We ran RPBE//rev-vdW-DF2 on the elementary step Al(CH3)3* + TiBr4* → Al(CH3)3Br* + TiBr3* on Al-terminated Al3Ti(110) (remark: this method puts whole depositions too far uphill; the program warned about an electronic state) and found that its surface reaction energy ΔE, each adsorbate in its own cell is 0.09 eV.
When the reaction Si-H + H2 → Si-H + H2 of one molecule with one Si-H bond in amorphous SiC:H dielectric whose H atomic fraction is 42% (represented by Si40C44H60) (mean value for 3 representative bonds) is calculated with r2SCAN on r2SCAN+rVV10 geometries (remark: the same calculation in r2SCAN+rVV10 missed its lab check on reaction energies; the glass is a bond-switching model; an exchange, so it measures only a rearrangement of the glass), the net reaction energy (zero at infinitely separated molecule and glass, byproduct evolved as free gas, exothermic negative) is 0.00 eV.
When the reaction Pt(CH3)* + H* → Pt* + CH4* on Pt(111) is calculated with RPBE//rev-vdW-DF2 (remark: this method puts whole depositions too far uphill), the surface reaction energy ΔE, each adsorbate in its own cell is 0.16 eV.
When Al(C2H5)2Cl* → Al(C2H5)Cl* + C2H5* on Al-terminated Al3Ta(110) is calculated with rev-vdW-DF2 (remark: this method puts whole depositions too far uphill), the surface reaction energy ΔE, each adsorbate in its own cell is 0.24 eV.
When the reaction HfCp2Cl2 → Hf(C5H5)2Cl* + Cl* (HfCp2Cl2 = dichlorobis(cyclopentadienyl)hafnium) at a full inhibitor layer of butanethiol (bound by BuSH → C4H9* + S* + ½ H2; 2.7 per nm²), less one molecule per cell, on W(110) (clean surface) (supercell area of 1.48 nm²) is calculated with r2SCAN+rVV10 (remark: not checked against measurements; other bonds change too; the inhibitors move aside, over an unknown barrier), the ΔEr for forming the adsorbed products from the non-interacting reactants is -1.14 eV.
When the reaction EtOH → OEt* + H* (by O-H scission, with the H going to the surface's N; EtOH = ethanol) on bare TiN(100) (1.16 nm² cell) is calculated with optB88-vdW//r2SCAN+rVV10 (remark: not checked against measurements), the ΔEr for forming the adsorbed products from the non-interacting reactants is -0.77 eV.
We ran RPBE//r2SCAN+rVV10 on the etch step *Ru + *Br → RuBr(g) (the Ru is an adatom, and takes Br from the terrace) on Ru(0001) with a terrace Br density of 1.0 per nm² (cell area 1.01 nm²) (remark: not checked against measurements) and found that its reaction energy with the product kept adsorbed in its lowest-energy geometry found is -0.16 eV.
We ran HSE06-D3(BJ)//r2SCAN+rVV10 on the reaction Ga (adatom) + Al (top layer) → Ga (top layer) + Al (adatom) (an adatom's exchange into the top layer) on clean (110) face of AlAs (surface supercell of 1.36 nm²) (remark: not checked against measurements) and found that its ΔrE is 0.62 eV.
When the step H2* + Cl* → HCl* + H* on Mo(110) with a preadsorbed Cl coverage of 5.3 nm⁻² (A = 1.12 nm²) is calculated with rev-vdW-DF2 (remark: not checked against measurements; the layer rearranges into a higher form than its reference, and a lower one may exist; an adsorbed state may be short-lived), the surface reaction energy ΔE, each adsorbate in its own cell is 0.88 eV.
We ran ωB97M-V//r2SCAN+rVV10 on the reaction C2H5* → H* + C2H4(g) (β-hydride elimination; the group's β H atom goes to the C atom that bore the alkyl) at two neighbouring atoms of a step's edge (C-C2H5 and C-H) on otherwise hydrogen-covered (0001) face of 4H-SiC with bilayer steps (surface supercell of 2.62 nm²) (remark: not checked against measurements) and found that its net reaction energy to the desorbed, separated products is 0.55 eV, its reaction energy to the adsorbed products, before desorption is 0.26 eV and its energy required to desorb the gaseous product is 0.28 eV.
When the dissociation of COOH* into CO2* and H* on N-terminated ε-TaN(10-11) is calculated with RPBE//rev-vdW-DF2 (remark: not checked against measurements), the surface reaction energy ΔE, each adsorbate in its own cell is -0.97 eV.
We ran rev-vdW-DF2//r2SCAN+rVV10 on the reaction butanal → C4H8O* (in which its C bonds to the surface's O) on m-ZrO2(-111) hydroxylated with 4.5 bridging OH nm⁻² (supercell area of 1.33 nm²) (remark: not checked against measurements) and found that its ΔEr for forming the adsorbed products from the non-interacting reactants is -1.22 eV.